cubic Y2O3 [Ia-3], F–vacancy pair moving on the O sublattice, path: the lowest for long-range travel, charge +1 by PBEsol (remark: not checked against measurements) => migration barrier 1.92 eV
beta-Si3N4, diffusion of interstitial O, path: the lowest for long-range travel along one line, charge 0 by HSE06 (remark: not checked against measurements) => migration barrier 1.35 eV, migration volume (positive if pressure raises the barrier) 1.9 Å³, slope of the migration barrier with tensile biaxial strain in the (001) plane -30 meV/%, slope of the migration barrier with tensile strain under uniaxial stress along [100] (minimum over orientations) -38 meV/%, slope of the migration barrier with tensile strain under uniaxial stress along [100] (maximum over orientations) 38 meV/%
zinc-blende SiGe, diffusion of interstitial Ta, an ordered alloy, path: the lowest for long-range travel, charge 0 by PBEsol (remark: a change of spin could lower the barrier; not checked against measurements) => migration barrier 2.19 eV, migration volume (positive if pressure raises the barrier) 17.5 Å³, slope of the migration barrier with tensile biaxial strain in the (001) plane -110 meV/%, slope of the migration barrier with tensile strain under uniaxial stress along [110] (minimum over orientations) -68 meV/%, slope of the migration barrier with tensile strain under uniaxial stress along [110] (maximum over orientations) -37 meV/%
Lu atom adsorbed on Al-terminated C15-Al2Lu(111), bulk-terminated, minimum-surface-energy termination by RPBE (remark: the same calculation in r2SCAN missed its lab check on pure metals' adatoms) => migration barrier 1.53 eV, activation energy of diffusion, formation plus migration (stoichiometric crystal at 300 °C) 1.98 eV
Cu vacancy on Al-terminated C2/m CuAl(110), ideal truncation of the bulk, most favorable termination, lattice angle β = 125° by RPBE (remark: the same calculation in r2SCAN missed its lab check on pure metals' adatoms; its lowest form is Al vacancy plus Al on Cu's site; a lower path may exist; a lower form of the defect may exist; may depend on the cell's size; this ideal face wouldn't be stable in equilibrium; the path runs obliquely to this direction) => migration barrier (along [1-10]) 1.19 eV, saddle-point energy relative to the unreconstructed defect (along [1-10]) 0.56 eV, migration barrier (across [1-10]) 1.19 eV, saddle-point energy relative to the unreconstructed defect (across [1-10]) 0.56 eV
tetragonal Al3Ti [I4/mmm], Co diffusing by the vacancy mechanism, on the Al sublattice, in a pair with one Al vacancy by r2SCAN (remark: not checked against measurements; activation energies built on it missed their lab check) => migration barrier (within the (001) plane) 1.27 eV, upper bound on the migration barrier (in all three dimensions) 1.68 eV, top of the highest hop in which the guest moves (above the lowest guest-vacancy pair) 1.27 eV
alpha-Al2O3 [R-3c], S migration by the interstitial mechanism, path: the lowest for long-range travel, charge -2 by r2SCAN (remark: not checked against measurements) => migration barrier 2.41 eV
TiSi2 [Fddd], Au migration by the vacancy mechanism, on Si's site, paired with a vacancy of Si, axes a < b < c by RPBE on r²SCAN geometries (remark: not checked against measurements; activation energies built on it missed their lab check) => migration barrier (within the (001) plane) 1.23 eV, upper bound on the migration barrier (in all three dimensions) 1.25 eV, top of the highest hop in which the guest moves (above the lowest guest-vacancy pair) 0.99 eV